Calculated properties

LaPdPtSb₂ (P4/nmm, No. 129) / r²SCAN / wavelength of the dip in R(λ) 690 nm / reflectivity at the dip 46 %
KTP-type AsKO₅Sn / r²SCAN / formation energy -1.78 eV/atom
Se₈TaV₃ (R-3m, No. 166) / r2SCAN+rVV10 / plasma frequency 1.55 eV / rms Fermi velocity ⟨v_F²⟩^(1/2) 2.31 ×10⁵ m/s / λ × ρ_0 52.1 ×10⁻¹⁶ Ω m² / smallest principal plasma frequency 0.60 eV / plasma frequency along the direction where it is highest 1.85 eV / ρ_0λ along the best axis 37.4 ×10⁻¹⁶ Ω m²
Br₆PbRb₂Sn (P2₁/c, No. 14) / r2SCAN+rVV10 shifted to the HSE06 gap / computed absorption edge offset above E_g 0.17 eV / direct absorption onset at α = 10 μm⁻¹ 2.99 eV / direct optical absorption coefficient α at λ = 589 nm 0.00 per μm / ideal solar cell efficiency η (thickness L = 0.5 μm, direct absorption) 15.6 %
Se₂Te₂Ti₃ (C2/m, No. 12) / r²SCAN / DOS at the Fermi level 0.45 per eV per atom
AcO₆PuZn (P312, No. 149) / r²SCAN / magnetization 0.086 T
AsFePd (P2₁/m, No. 11) / r²SCAN / d ln M/d ln V 1.01 / bulk modulus 126 GPa
NbO₆TaV₂ (R3, No. 146) / r2SCAN+U / ΔE_hull 92 meV/atom / ρ 6.93 g/cc / heat of formation with spin-orbit effects included -2.587 eV/atom
MoIr2 (Pnma) / r²SCAN / abs. cross section per particle volume (small sphere in water, 400–700 nm) 6.1 μm²/μm³ / abs. cross section per particle volume (small sphere in water, 700–1350 nm) 2.8 μm²/μm³
ordered RhSb₀.₅As₀.₅ (Pmn2₁, No. 31) / r²SCAN / stiffness coefficient c44 81.6 GPa / stiffness coefficient c55 74.6 GPa / stiffness coefficient c66 76.7 GPa
Ga₃Ni₂RuZr₃ (P-62m, No. 189) / r²SCAN / DOS at the Fermi level 0.30 per eV per atom
BiC₂GaHf₄ (P-6m2, No. 187) / r²SCAN / plasma frequency 4.43 eV / rms Fermi velocity ⟨v_F²⟩^(1/2) 7.01 ×10⁵ m/s / λ × ρ_0 18.4 ×10⁻¹⁶ Ω m² / smallest principal plasma frequency 1.82 eV / plasma frequency along the direction where it is highest 5.27 eV / ρ_0λ along the best axis 13.2 ×10⁻¹⁶ Ω m²
In₂LaRu (Cmcm, No. 63) / r²SCAN / abs. cross section per particle volume (small sphere in water, 400–700 nm) 13 μm²/μm³ / abs. cross section per particle volume (small sphere in water, 700–1350 nm) 7.4 μm²/μm³
BaPt (Cmcm, No. 63) / r²SCAN / DOS at the Fermi level 0.084 per eV per atom
As₂Sb₃Sc₆Te (C2/m, No. 12) / r²SCAN / As 4s electron count per atom (filled states) 1.6 / mean energy of the filled arsenic 4s states measured from the Fermi level -11.24 eV / As 4p electron count per atom (filled states) 4.1 / mean energy of the filled arsenic 4p states measured from the Fermi level -3.12 eV / Te 5s electron count per atom (filled states) 1.7 / mean energy of the filled tellurium 5s states measured from the Fermi level -12.64 eV
Ga₂Ge₅Y₄ (P2/m, No. 10) / r²SCAN / Y 4d projected DOS at the Fermi level (states/eV per Y atom) 0.39 / Ga 4s projected DOS at the Fermi level (states/eV per Ga atom) 0.011 / Ga 4p projected DOS at the Fermi level (states/eV per Ga atom) 0.11 / Ge 4s projected DOS at the Fermi level (states/eV per Ge atom) 0.025 / Ge 4p projected DOS at the Fermi level (states/eV per Ge atom) 0.15